When ordered AgTa0.5Nb0.5O3 [#146] is calculated with TPSS, the calculated minimum direct band gap is 1.758 eV. We ran PET-MAD-S 1.6 (machine-learned potential) on Sc3YGaN5 [#160] and found that its E_f is -1.7 eV per atom. When Mo2S3Te [P3m1] (+0.75% uniaxial strain along [0001]) is calculated with PBE+D3(BJ) (remark: without LO-TO splitting), the ω_max(Γ) is 451 cm-1. When indium(III) oxide [#160] is calculated with LAK (remark: doubtful: it includes the strain energy of another functional's geometry), the E − E(R-3c) is 75.88 meV/atom. We ran DFT-PBE on α-cristobalite silica [#96] (+1% strain applied along the [110] axis) and found that its ⟨ε⊥⟩ is 0.067 %. When In3PAsSb [#44] is calculated with DFT-PBEsol, the compression modulus is 54 GPa. When HfVSe4 [#166] is calculated with DFT-PBEsol, the mass density is 7.313 g/cm3, the mean nearest-neighbour distance is 2.658 angstrom, the a-axis lattice constant is 4.363 angstrom, the length of lattice vector c is 22.53 angstrom and the d_avg (Se site to first-shell neighbours) is 2.867 angstrom. We ran DFT (LDA) on CsPbHBr2 [#123] and found that its E_f is -1.0 eV per atom.